1. Sn3Ge3Si2 [Pmm2]: PET-OMAD-S (machine-learned potential) bulk elastic modulus 56 GPa
2. B2NAs [P-6m2, no. 187]: LDA+SOC average volume per atom 12.8 Å³ per atom
3. Li2In [Cmcm, no. 63]: DFT (r2SCAN) average volume per atom 18.6 Å³ per atom
4. WMo3C4 [P63/mmc, no. 194], (0001) in-plane biaxial strain of +1.2%: DFT (LDA) average volume per atom 10.4 Å³ per atom
5. TaTiCN [P4/mmm, no. 123], shear strain of +1.8% between the [001] and [100] directions: PET-MAD-S 1.6 (machine-learned potential) strain energy 1.386 meV atom⁻¹, shear stress 2.402 GPa
6. MoCrO6 [Pm, no. 6]: PBE+D3(BJ) average volume per atom 14.9 Å³ per atom
7. CsKSnCl6 [F-43m, no. 216], -2.4% uniaxial deformation along [001], cell otherwise fixed: DFT (PBE) (remark: doubtful) harmonic mean of the directional hole effective masses 1.787 m_e
8. Sr2HfRuO6 [C2/m, no. 12], (001) in-plane biaxial strain of -2%: DFT (PBE) near-Fermi-level density of states (DOS, window half-width ≈ 0.2 eV) 0.276 states/eV per atom, spin polarization around the Fermi energy -98.55 %, highest spin moment of any atom 1.395 μB, strain energy 8.901 meV atom⁻¹, avg. in-plane stress (+ = tension) -5.311 GPa